Calculated properties

ordered AlSb0.5As0.5 (space group #115), substitutional Ba on the Al site, chemically ordered alloy; r2SCAN+rVV10; shortest Ba–Sb separation, defect charge +1: 3.09 Å; Ba off-site displacement, q = +1: 1.15 Å; shortest Ba–As separation, defect charge 0: 3.01 Å; Ba off-site displacement, q = 0: 0.78 Å; shortest Ba–As separation, defect charge -1: 3.02 Å; Ba off-site displacement, q = -1: 0.92 Å